DFT results

Crystal & Space group & Case & Method & Remark & Result \\
\hline
PbYb & P4/mmm & (110) slab, film 5.0 angstroms in thickness & DFT-r2SCAN & doubtful & N(E) within ~0.2 eV of EF 0.897 states/eV per atom \\
InTeS₂ & R3̄m & (112̄0) slab, film 5.7 angstroms in thickness & DFT-HSE06 & doubtful: the k-mesh, or the interpolation on it, may be too coarse & N(E) within ~0.2 eV of EF 0.271 states/eV per atom \\
GaZnTi & - & slab model of the (112̄0) surface, around 8 angstroms thick, outermost gallium swapped out for aluminum & DFT-r2SCAN & - & N(E) within ~0.2 eV of EF 0.628 states/eV per atom \\
VTaCSe2 & P3m1 & sheet, 1 layer & MS-PBEl & - & N(E) within ~0.2 eV of EF 0.211 states/eV per atom \\
MnPdCaGe₂ & I4̄m2 & (100) slab, film 8.3 angstroms in thickness & r2SCAN+rVV10 & - & N(E) within ~0.2 eV of EF 0.528 states/eV per atom; maximum site-projected spin moment 3.956 μ_B \\
CuPt₂Co₂ & Imm2 & (010) slab, film 3.6 angstroms in thickness & HISS & - & N(E) within ~0.2 eV of EF 0.279 states/eV per atom; spin polarization near the Fermi level -23.08 %; maximum site-projected spin moment 2.372 μ_B \\
Rh₄VMg₃ & R3̄m & (101̄0) slab, film 5.0 angstroms in thickness & DFT-HSE06 & - & N(E) within ~0.2 eV of EF 0.458 states/eV per atom \\
Fe3As & P63/mmc & (0001) surface, 6.3 Å film & r2SCAN+rVV10 & - & N(E) within ~0.2 eV of EF 0.599 states/eV per atom; spin polarization near the Fermi level -49.99 %; maximum site-projected spin moment 3.054 μ_B \\